{"compound": "Ge1 Sb2 Te4", "system": "two-dimensional (2D) nanosheet", "method": "rev-vdW-DF2", "EA [eV]": 4.31}